## TiHf$_6$Sb$_2$ (P$\bar{6}$2m, no. 189)
r²SCAN results
C$_{abs}$/V of a small sphere in water (400–700 nm): 14 μm²/μm³
C$_{abs}$/V of a small sphere in water (700–1350 nm): 4.4 μm²/μm³

## MgHf5N6 (C2/m)
r²SCAN results
C$_{abs}$/V of a small sphere in water (400–700 nm): 54 μm²/μm³
C$_{abs}$/V of a small sphere in water (700–1350 nm): 2.8 μm²/μm³

## OsFeSc (Imma, no. 74)
r²SCAN results
C$_{abs}$/V of a small sphere in water (400–700 nm): 13 μm²/μm³
C$_{abs}$/V of a small sphere in water (700–1350 nm): 3.6 μm²/μm³

## Sc5PtCu4 (P4/mmm)
r²SCAN results
C$_{abs}$/V of a small sphere in water (400–700 nm): 28 μm²/μm³
C$_{abs}$/V of a small sphere in water (700–1350 nm): 7.8 μm²/μm³

## Y6SeS5 (C2/m)
r²SCAN results
C$_{abs}$/V of a small sphere in water (400–700 nm): 61 μm²/μm³
C$_{abs}$/V of a small sphere in water (700–1350 nm): 3.4 μm²/μm³

## AuPd$_3$Te$_6$ (R3, no. 146)
r2SCAN+rVV10 results
C$_{abs}$/V of a small sphere in water (400–700 nm): 20 μm²/μm³
C$_{abs}$/V of a small sphere in water (700–1350 nm): 5.0 μm²/μm³

## LaIrZnAl (R3m)
r²SCAN results
C$_{abs}$/V of a small sphere in water (400–700 nm): 20 μm²/μm³
C$_{abs}$/V of a small sphere in water (700–1350 nm): 5.3 μm²/μm³

## GaCuRuMg (F$\bar{4}$3m, no. 216)
r²SCAN results
C$_{abs}$/V of a small sphere in water (400–700 nm): 23 μm²/μm³
C$_{abs}$/V of a small sphere in water (700–1350 nm): 6.2 μm²/μm³